r2SCAN predicts that a Si dangling bond (backed by three Si) near the interface of SiO2 on Si(001) under 1.5% biaxial tension (0.9 angstroms inside the silicon from interface 2) (remark: one site in one model; shallow levels aren't counted) has an equilibrium charge state for any Fermi level position in the Si gap of 0.00 e.